Simulation summary

Task: estimate the PBEsol result for NbTaGe<sub>2</sub>Si<sub>2</sub> [No. 38].
Answer: ΔE<sub>f</sub> -0.41 eV/atom

Q: What does HSE06 give for InSc<sub>2</sub>Te [No. 160]?
A: The average volume per atom is 25.3 Å^3/atom.